Computed values

r2SCAN+rVV10 gives Hf0.5Zr0.5O2 with the monoclinic P21/c crystal structure (-2% biaxial strain relative to the polar phase's (111) plane, lowest-energy orientation for this phase, one Hf16Zr16O64 SQS cell) (remark: the monoclinic phase is strongly distorted) a mean Born charge of hafnium of 5.21 e, a mean Born charge of zirconium of 5.28 e and a mean Born charge of oxygen of -2.62 e.

r2SCAN+rVV10 gives HfO2 with the monoclinic P21/c crystal structure (ε_xx = ε_yy = 0% referred to the polar phase's (001) plane, this phase's own lowest-energy orientation) a mean Born charge of hafnium of 5.14 e and a mean Born charge of oxygen of -2.57 e.